Simulation summary

the study of doping limits (r²SCAN, against HSE06's band edges) run on cubic double perovskite AlSr2SbO6 finished: E_CBM − E_pin for n-type doping = 0.84 eV, VBM-referenced Fermi energy at the hole-doping limit = 0.84 eV, lesser of the p-type doping limit above E_V and the n-type doping limit below E_C = 0.84 eV